DFT results

| Formula | Symmetry | Functional | ΔHf [eV per atom] |
|---|---|---|---|
| InSc2N3 | P3m1 | PET-OMAD-S (machine-learned potential) | -1.16 |
| antiperovskite Ni3CdN | - | GGA-PBEsol | -0.15 |
| TiAgGa2 | P3m1 | optB88-vdW | -0.01 |
| calcium digermanide | I4/mmm | GGA-PBEsol | -0.21 |
| HfSnO4 | I4_1/amd | r²SCAN | -2.64 |
| GeSiC2 | R3m | r²SCAN | 0.26 |
| K2MgI4 | I4/mmm | GGA-PBE | -1.38 |
| Cu3Ni | P-6m2 | GGA-PBEsol | 0.01 |